DFT results

formula & system & theory & remark & result \\
\hline
F occupying the oxygen site in a-InGaZnO$_4$ cooled from the melt at 270 K/ps & O site whose first shell was Zn (1.89, 1.95, 2.10 Å) and In (2.17 Å), electron chemical potential at the CBM, atomic chemical potentials set by ½F$_2$ and ½O$_2$ & DD-PBE0 & a learned potential made the glass; not checked against measurements; one site in one model & defect formation energy, q = +1 -0.16 eV \\
(101) face of alpha-cristobalite SiO$_2$ carrying 4.9 hydroxyls per square nanometre as single silanols & C atom (in a molecule with no bond to the surface; bonded to 2 H and 2 C; one of 2 alike) of intact adsorbed BuNH2, at a coverage of 0.61/nm² & r2SCAN ΔSCF on r2SCAN+rVV10 geometries & its lab check passed, but had no case like this & C 1s core-electron binding energy (CEBE) from the adsorbate-free substrate's vacuum level on a scale anchored to one measured line 290.23 eV \\